Calculated properties

- P1 Sc1 Se1 Zr1 in R3m: PBEsol Debye temperature from elastic constants 417.0 K
- Ir4Ga4AlB in C2/m: PBEsol Debye temperature from elastic constants 295.4 K
- Cu1 Lu3 O6 in P-1: PBEsol Debye temperature from elastic constants 401.1 K
- Ge1 Pd5 Ru1 Si2 in Amm2: PBEsol Debye temperature from elastic constants 298.3 K
- Ag4TeS7 in P1: PBEsol Debye temperature from elastic constants 184.9 K
- Ge4 Mo1 Nb1 in C2/m: PBEsol Debye temperature from elastic constants 514.6 K
- Cd1 In2 O6 Zn2 in R3m: PBEsol Debye temperature from elastic constants 337.3 K
- ordered AlP$_{0.5}$As$_{0.5}$ in Pmn2$_{1}$: GFN1-xTB (tight binding) Debye temperature from elastic constants 392.7 K
- F4 La2 S2 Sr1 in I4/mmm: HISS+SOC Debye temperature from elastic constants 392.1 K
- ordered AcAl$_{0.5}$In$_{0.5}$Te$_{2}$ in Pm: PET-OMat-S (machine-learned potential) Debye temperature from elastic constants 188.9 K
- Na2CdSiSe4 in I-42m: PBEsol+D4 Debye temperature from elastic constants 208.1 K
- As2 In6 P3 Sb1 in Cm: MACE-MPA-0 (machine-learned potential) Debye temperature from elastic constants 231.6 K
- Li2 Ti1 in P6/mmm: HSE06 Debye temperature from elastic constants 403.4 K
- Hf1 Mo1 N2 in Pnnm: PBEsol Debye temperature from elastic constants 604.1 K
- SrCaPBr in R3m: PBEsol Debye temperature from elastic constants 267.9 K
- Ga5 N4 P1 in Imm2: PET-MAD-S 1.6 (machine-learned potential) Debye temperature from elastic constants 556.7 K
- BeGeN2 in I-42d: r2SCAN Debye temperature from elastic constants 874.2 K
- Ca2 F1 N2 in C2/c: PBEsol Debye temperature from elastic constants 484.7 K
- Ag2 Ti1 in P6/mmm: PBEsol Debye temperature from elastic constants 289.7 K
- ordered ZnSe$_{0.25}$Te$_{0.75}$ in Pmm2: N12 Debye temperature from elastic constants 236.0 K
- ordered Mg$_{2}$Ge$_{0.5}$Si$_{0.5}$O$_{4}$ in P3m1: PBEsol Debye temperature from elastic constants 635.4 K
- NbNi2 in P6/mmm: PBEsol Debye temperature from elastic constants 322.4 K
- SrAu2In5 in C2/m: r2SCAN Debye temperature from elastic constants 175.9 K
- ZrNiCuAl in F-43m: PBEsol Debye temperature from elastic constants 375.1 K
- CsRbNa2S2 in P4mm: PBEsol+D4 Debye temperature from elastic constants 211.0 K
- Ir2 Mo1 Ti3 in Cmmm: HISS Debye temperature from elastic constants 471.1 K
- Cr1 Nb1 Ru1 Ta1 in P4mm: PBEsol Debye temperature from elastic constants 383.6 K
- Ag2N2C2SO in Pm: LDA Debye temperature from elastic constants 133.6 K
- Ge1 Si4 Sn1 in P3m1: r2SCAN Debye temperature from elastic constants 434.3 K
- Ba4SbAs3O14 in C2/m: SevenNet-l3i5 (machine-learned potential) Debye temperature from elastic constants 468.2 K
- Ba1 Mg5 P4 in P-3m1: SG4 Debye temperature from elastic constants 398.9 K
- Ba2In2O5 in P21/c: PBEsol Debye temperature from elastic constants 180.0 K